When ordered Ga0.5Al0.5As in Pmn21 is calculated with PET-MAD-S 1.6 (machine-learned potential), the volume is 22.9 Å³/atom.